Computed values

Task: estimate the GAM result for ClFPtTe (P-1, No. 2).
Answer: calculated energy band gap 1.4 eV

Q: What does MS-B86bl give for N3TaV2 (R32, No. 155)?
A: The D(E) averaged from about 0.2 eV below to about 0.2 eV above E_F is 0.083 states/eV per atom.

Task: estimate the r²SCAN result for AuAlTe2 (R-3m).
Answer: static k value 13

Task: estimate the DD-r²SCANH result for Al5As5GaP (P3m1, No. 156) ((0001)-plane biaxial strain: +2.4%).
Answer: calculated energy band gap 2.0 eV

Q: What does MACE-MPA-0 (machine-learned potential) give for ordered BaSi0.75Ge0.25O3 (P1, No. 1)?
A: The polycrystalline transverse sound velocity is 2.517 km s⁻¹ and the Debye temperature Θ_D from the average sound velocity is 324.1 K.

Q: What does r²SCAN give for AlCa2Sn3 (Cm, No. 8)?
A: The ρ_calc is 4.774 g/cm^3, the nearest-neighbor distance averaged over all atoms is 2.973 Å, the lattice parameter a is 11.88 Å, the lattice parameter b is 4.557 Å, the lattice parameter c is 7.442 Å and the angle β between the conventional lattice vectors a and c is 126.9 degrees.

Task: estimate the r²SCAN+D4 result for BeHgS3Zn (Imm2, No. 44).
Answer: lowest ω_opt(Γ) (< 0 if imaginary) 32.54 cm-1, mean electronic dielectric constant ε_∞ 6.261 and zero-frequency electronic refractive index (directional average) 2.502

Task: estimate the r²SCAN result for Ca6In3NiPd2 (Cmmm, No. 65).
Answer: ρ_calc 4.839 g/cm^3, nearest-neighbor distance averaged over all atoms 3.094 Å, lattice parameter a 5.024 Å, lattice parameter b 15.03 Å, lattice parameter c 7.785 Å and mean Pd–neighbor distance (8 nearest neighbors) 3.038 Å

Task: estimate the GFN1-xTB (tight binding) result for TlGa2Al3As6 (P3m1).
Answer: compression modulus 53 GPa

Q: What does PBEsol give for RuTa4W (P4/mmm, No. 123)?
A: The ΔE_f is -0.2 eV per atom.

Task: estimate the HSE06 result for Ca2Pt3Si (R-3m, No. 166).
Answer: ΔE_f -1.1 eV per atom

Q: What does SCAN give for B2 AlPd?
A: The average volume per atom is 14 Å3/atom.